DFT results

[HISS] FeCoPt6Cu8 in P-1, no. 2 (remark: doubtful: it includes the strain energy of another functional's geometry): energy of mixing from CoPt3Cu4 and FePt3Cu4 in the C2/m structure = -7.144 meV/atom